Calculated properties

crystal	space group	system	theory	remark	result
tetragonal Ca₂MgNi₄Sn₃	P4̄m2	-	DFT (PBEsol)	-	density of states within about 0.2 eV of the Fermi level 0.640 states/eV per atom
monoclinic Be₂Br₃I	Cm	-	rMGGAC	doubtful	hole mass (harmonic mean over directions) 4.104 m_e
monoclinic Pb₂HgSnTeSe₃	Pm	-	HSE06 hybrid DFT	-	theoretical band gap 0.00 eV
La2NiCd4Ge2	I4/mmm	-	DFT (PBEsol)	-	formation energy -0.40 eV/atom
monoclinic Co₂Pt₃Ni₃	Pm	-	HSE06 hybrid DFT	-	magnetic moment 1.06 μB/atom
Ti2Ta2SSe7	P3m1	-	HSE06+D3(BJ)	doubtful: it includes the strain energy of another functional's geometry	formation energy -1.11 eV/atom
monoclinic CoNiSi₂	P2₁/m	-	DFT (PBEsol)	-	formation energy -0.56 eV/atom
rhombohedral Al₄N₂PAs	R3m	+3.6% biaxial strain in the (11-20) plane	vdW-DF3-opt2	-	theoretical band gap 0.00 eV
orthorhombic Si₂CP₄	Aea2	+5.4% shear strain between [010] and [100]	HSE06 hybrid DFT	-	mean distance to the nearest neighbour 1.988 Å; shortest distance from C to its first shell of neighbours 1.625 Å; longest distance from C to its first shell of neighbours 1.628 Å
BaEuAg2Cu2Ge4	C222	-	SevenNet-0 (machine-learned potential)	-	volume 20.9 Å³/atom
monoclinic In₃Ga₄P₆As	Cm	-	r2SCAN meta-GGA	-	formation energy -0.43 eV/atom
cubic perovskite LaAlO₃	-	+1% biaxial strain in the (001) plane	r2SCAN meta-GGA	-	energy relative to the unstrained cell 2.447 meV/atom; mean in-plane stress, positive in tension 3.818 GPa
monoclinic Sr₂ZrNbO₆	C2/m	-	SevenNet-0 (machine-learned potential)	-	shear modulus (Hill average) 56.60 GPa; Young's modulus (Hill average) 150.8 GPa; Poisson's ratio (Hill average) 0.332; longitudinal speed of sound in a polycrystal 6.452 km/s; transverse speed of sound in a polycrystal 3.233 km/s; elastic Debye temperature 448.3 K
tetragonal AlMo	I4₁/amd	-	r2SCAN meta-GGA	-	volume 14.9 Å³/atom
tetragonal CuGaSeS	P4̄	-	PET-MAD-S 1.6 (machine-learned potential)	-	formation energy -0.65 eV/atom
rhombohedral Cd₃MgSe₄	R3m	-	HSE06 hybrid DFT	-	electron effective mass 0.13 m_e